Σ19(116) Mo GB (variant 2) with S_i at site 3 / r²SCAN (CP2K, on a learned potential's structure, mesh ang: 28, transmission mesh ang: 130) / GB resistance-area product (RA) 1.130 fΩ m²
Ru(10-14) GB with C_i at site 1 / r²SCAN (our DFT code, on a learned potential's structure, mesh ang: 28, transmission mesh ang: 130) / GB resistance-area product (RA) 0.667 fΩ m²
O-doped Cu Σ5(210) grain boundary (interstitial site 1, 2× cell) / LDA (CP2K, unrelaxed, basis: double-ζ polarised, mesh ang: 28, reach ang: 12, transmission mesh ang: 130) / GB resistance-area product (RA) 0.501 fΩ m²
C-doped Ir Σ5(210) GB (interstitial site 1) / LDA (CP2K, unrelaxed, basis: double-ζ polarised, mesh ang: 24, reach ang: 12, transmission mesh ang: 90) / GB resistance-area product (RA) 0.537 fΩ m²